Calculated properties

| formula | system | theory | remark | dissociation energy at 0 K [eV] |
|---|---|---|---|---|
| the gas-phase dissociation WF2Cl2 → WFCl2 + F | - | ωB97M-V//ωB97X-D3(BJ) | not checked against measurements | 5.03 |
| dissociation of HfCl$_3$(NH$_3$) into HfCl$_2$(NH$_3$) and Cl in the gas phase | - | PBE0-D3(BJ)//ωB97X-D3(BJ) | not checked against measurements | 5.37 |
| dissociation of CrOCl into CrCl and O in the gas phase | - | B2GP-PLYP-D3(BJ)//ωB97X-D3(BJ) | not checked against measurements; spin-contaminated | 4.55 |
| dissociation of SiHCl$_2$Br into SiHClBr and Cl in the gas phase | - | CCSD(T)//ωB97X-D3(BJ) | not checked against measurements | 4.67 |
| gas-phase dissociation AlH3(NHMe2) → AlH2(NHMe2) + H | - | CCSD(T)//ωB97X-D3(BJ) | not checked against measurements | 3.75 |
| dissociation of HfF(OH)$_3$ into Hf(OH)$_3$ and F in the gas phase | - | B2GP-PLYP-D3(BJ)//ωB97X-D3(BJ) | not checked against measurements | 6.92 |
| gas-phase dissociation BH2(NMe2) → BH(NMe2) + H | - | CCSD(T)//ωB97X-D3(BJ) | not checked against measurements | 4.53 |
| gas-phase dissociation Si(NMe2)2(OEt) → Si(NMe2)(OEt) + NMe2 | - | PBE0-D3(BJ)//ωB97X-D3(BJ) | not checked against measurements | 1.91 |
| gas-phase dissociation Si(tBu)Cl2 → SiCl2 + tBu | - | r2SCAN-D4//ωB97X-D3(BJ) | not checked against measurements | 1.70 |
| the gas-phase dissociation BMe2(OiPr) → BMe2 + OiPr | - | PBE0-D3(BJ)//ωB97X-D3(BJ) | not checked against measurements | 5.66 |
| gas-phase dissociation RuMe(CO) → Ru(CO) + CH3 | - | PBE0-D3(BJ)//ωB97X-D3(BJ) | not checked against measurements | 2.28 |
| gas-phase dissociation iPrNH2 → CH3CH(CH2)NH2 + H | parent molecule: isopropylamine | CCSD(T)//ωB97X-D3(BJ) | not checked against measurements | 4.34 |
| the gas-phase dissociation NbO2Br → NbOBr + O | - | ωB97M-V//ωB97X-D3(BJ) | not checked against measurements | 6.57 |
| gas-phase dissociation SiMe(OH)2 → SiMe(OH) + OH | - | CCSD(T)//ωB97X-D3(BJ) | not checked against measurements | 3.90 |
| dissociation of SiO$_2$ into SiO and O in the gas phase | - | ωB97M-V//ωB97X-D3(BJ) | not checked against measurements | 4.24 |
| gas-phase dissociation RuMeCl3 → RuMeCl2 + Cl | - | ωB97M-V//ωB97X-D3(BJ) | not checked against measurements; a ground state's spin is unsure | 2.50 |
| dissociation of GeH(NH$_2$)$_2$ into Ge(NH$_2$)$_2$ and H in the gas phase | - | r2SCAN-D4//ωB97X-D3(BJ) | not checked against measurements | 1.30 |
| gas-phase dissociation SnCl2(NMe2) → SnCl(NMe2) + Cl | - | r2SCAN-D4//ωB97X-D3(BJ) | not checked against measurements | 2.43 |
| gas-phase dissociation AlMe3(OH2) → AlMe3 + H2O | - | CCSD(T)//ωB97X-D3(BJ) | not checked against measurements | 0.66 |
| gas-phase dissociation HfCp(OH) → Hf(OH) + Cp | - | CCSD(T)//ωB97X-D3(BJ) | not checked against measurements | 4.27 |
| dissociation of SeOBr into SeO and Br in the gas phase | - | r2SCAN-D4//ωB97X-D3(BJ) | not checked against measurements | 1.96 |
| gas-phase dissociation SiMe2(OtBu) → SiMe(OtBu) + CH3 | - | ωB97M-V//ωB97X-D3(BJ) | not checked against measurements | 2.09 |
| gas-phase dissociation InMe2(SiCl3) → InMe(SiCl3) + CH3 | - | B2GP-PLYP-D3(BJ)//ωB97X-D3(BJ) | not checked against measurements | 2.60 |
| dissociation of gaseous CF$_3$CH=CHF into CF$_3$CHCH and F | parent molecule: (E)-1,3,3,3-tetrafluoropropene | ωB97M-V//ωB97X-D3(BJ) | not checked against measurements | 5.38 |
| gas-phase dissociation GaMe3(C2H4) → GaMe3 + C2H4 | - | CCSD(T)//ωB97X-D3(BJ) | not checked against measurements | 0.22 |
| removal of one fluorine atom from an isolated CF3OCHF2 molecule to leave CHF2OCF2 | parent molecule: difluoromethyl trifluoromethyl ether | PBE0-D3(BJ)//ωB97X-D3(BJ) | not checked against measurements | 5.27 |
| bond breaking in a free VO molecule to give neutral V and O atoms | - | CCSD(T)//ωB97X-D3(BJ) | not checked against measurements; some of this molecule's thresholds have a large triples correction; a ground state's spin is unsure | 6.49 |
| removal of OH from gaseous RuCl(OH) to leave RuCl | - | PBE0-D3(BJ)//ωB97X-D3(BJ) | not checked against measurements | 3.74 |
| gas-phase dissociation HfEt(NMe2)2 → HfEt(NMe2) + NMe2 | - | r2SCAN-D4//ωB97X-D3(BJ) | not checked against measurements; the spin-orbit correction may lower a closed shell slightly too much | 3.91 |
| the gas-phase dissociation GeH2(NH2)2 → GeH(NH2)2 + H | - | PBE0-D3(BJ)//ωB97X-D3(BJ) | not checked against measurements | 3.29 |
| gas-phase dissociation Rh(thd)(CO) → Rh(CO) + thd | thd: 2,2,6,6-tetramethyl-3,5-heptanedionato | r2SCAN-D4//ωB97X-D3(BJ) | not checked against measurements | 3.78 |
| removal of CO from gaseous Ru(CO)$_4$(PH$_3$) to leave Ru(CO)$_3$(PH$_3$) | - | PBE0-D3(BJ)//ωB97X-D3(BJ) | not checked against measurements | 1.49 |